Li-Mg-Zn compound LiMg2Zn (space group Fm-3m, cubic) by DFT (r2SCAN) → density 2.837 g/cm³, mean distance to the nearest neighbour 2.843 Å, lattice constant a 6.567 Å, mean distance from the Zn site to its 8 nearest neighbours 2.843 Å
Bi-Sn compound BiSn (space group Fm-3m, cubic), uniaxial strain ∥ [110]: +1% by DFT-PBE → density 8.407 g/cm³, mean distance to the nearest neighbour 3.186 Å, shortest distance from Sn to its first shell of neighbours 3.186 Å, longest distance from Sn to its first shell of neighbours 3.188 Å, mean transverse strain -0.425 %
V6CN5 (space group P2/m, monoclinic) by DFT (r2SCAN) → density 6.161 g/cm³, mean distance to the nearest neighbour 2.033 Å, lattice constant a 5.032 Å, lattice constant b 2.909 Å, lattice constant c 7.138 Å, β of the conventional cell 90.08 °
Mg-Fe-Pd compound MgFePd (space group Imma, orthorhombic) by DFT-PBE → density 6.515 g/cm³, mean distance to the nearest neighbour 2.616 Å, lattice constant a 4.773 Å, lattice constant b 5.469 Å, lattice constant c 7.287 Å, mean distance from the Mg site to its 16 nearest neighbours 3.045 Å